Computed values

## HfSe₂, 2D slab, +1.6% equibiaxial in-plane strain
DFT-PBE results
energy relative to the unstrained cell: 5.517 meV/atom
mean in-plane stress, positive in tension: 1.301 N/m

## Ba2Cu2PSb [P-6m2], -1% biaxial strain in the (0001) plane
DFT-PBEsol results
remark: doubtful
energy relative to the unstrained cell: 2.171 meV/atom